Calculated properties

When Mo2W (space group P-3m1, No. 164) (-0.5% biaxial strain in the (0001) plane) is calculated with r2SCAN, the lattice parameter along the a axis is 4.449 Å, the unit-cell parameter c is 2.749 Å, the crystallographic density Dx is 13.24 g/cm^3, the ⟨dNN⟩ is 2.725 Å, the shortest W–neighbor distance in the first coordination shell is 2.729 Å and the maximum distance from W to its first-shell neighbors is 2.749 Å.
When InTaSe4 (space group P-6m2) is calculated with r2SCAN+D3(BJ), the lattice parameter along the a axis is 3.538 Å, the unit-cell parameter c is 13.23 Å, the crystallographic density Dx is 7.081 g/cm^3 and the ⟨dNN⟩ is 2.671 Å.